{"compound": "LiY₃", "space_group": "P6₃/mmc, No. 194", "method": "r2SCAN-L", "theoretical band gap [eV]": 0.00}
{"compound": "In₃Ga₅P₅As₃", "space_group": "Pmm2, No. 25", "system": "neutral arsenic vacancy (next to 2 Ga and 2 In), 32-atom supercell", "method": "HSE06", "remark": "doubtful", "net spin moment of the cell [μB]": 0.000, "largest spin moment on one atom [μB]": 0.000}
{"compound": "Ca₂Bi₂Se₅", "space_group": "P-3m1, No. 164", "system": "substitutional magnesium on the bismuth site, site fraction 1/8", "method": "r2SCAN+D3(BJ)-ATM", "theoretical widest gap near the Fermi level [eV]": 1.343, "theoretical gap between filled and empty levels [eV]": 0.000}
{"compound": "Mg₃Ru₃Ga₂B", "space_group": "P-62m, No. 189", "system": "neutral boron antisite on the ruthenium site, 27-atom supercell", "method": "HSE03", "density of states within about 0.4 eV of the Fermi level [states/eV per atom]": 0.257}